Simulation summary

crystal; space group; functional; remark; formation energy referenced to the P42/mbc phases of SeO₂ and TeO₂ [meV/atom]
TeSe₃O₈; Ama2, orthorhombic; r²SCAN+D4; doubtful: the cell and its end members may not have kept one structure; 3.034